Calculated properties

Calculations on Co4 Fe1 Ni12 Pt1 (#2) (-1% [100] uniaxial strain) with GGA-PBEsol yield an a of 4.257 Å, a length of lattice vector b of 6.563 Å, a length of lattice vector c of 7.447 Å, a volumetric mass density of 10.27 g/cm³, an avg. NN distance r_NN of 2.429 Å and a distance from nickel to the closest atom in its first coordination shell of 2.416 Å.

With r2SCAN meta-GGA, we obtain for Ag1 Co1 Cu4 Sn2 (#25) ((010) biaxial strain, ε = +2%) an a of 4.396 Å, a length of lattice vector b of 5.561 Å, a length of lattice vector c of 4.972 Å, a volumetric mass density of 8.994 g/cm³, an avg. NN distance r_NN of 2.631 Å and a distance from tin to the closest atom in its first coordination shell of 2.705 Å.

Calculations on Nb1 Ru3 (#139) (-1.2% [001] uniaxial strain) with r2SCAN meta-GGA yield an a of 3.877 Å, a length of lattice vector c of 7.738 Å, a volumetric mass density of 11.31 g/cm³, an avg. NN distance r_NN of 2.739 Å, a distance from niobium to the closest atom in its first coordination shell of 2.739 Å and a longest Nb bond length in the first coordination shell of 2.741 Å.

Calculations on AlGa2N3 (Cmc21) (-1.5% uniaxial strain along [001]) with GGA-PBEsol yield an a of 9.500 Å, a length of lattice vector b of 5.483 Å, a length of lattice vector c of 5.050 Å, a volumetric mass density of 5.264 g/cm³, an avg. NN distance r_NN of 1.904 Å and a distance from nitrogen to the closest atom in its first coordination shell of 1.885 Å.